Simulation summary

## Ir5 Pt1 Sc6 in Cmmm, point defect Sc$_{\mathrm{Ir}}$ (q = 0) (site 1 of 3), 36 atoms/cell
r2SCAN+D3(BJ)+SOC results
DOS near E$_{F}$ (about ±0.4 eV): 0.431 states/eV per atom

## Ir8 Pt1 in I4/mmm, point defect V$_{\mathrm{Ir}}$ (q = 0) (next to 11 Ir and 1 Pt), 27 atoms/cell
PBEsol results
DOS near E$_{F}$ (about ±0.4 eV): 1.012 states/eV per atom